crystal; symmetry; theory; shear modulus μ [GPa]; modulus of elasticity in tension [GPa]
cubic lutetium indium fluoride (LuInF₆); Fm3̄m, No. 225; DFT-r2SCAN; 36; 95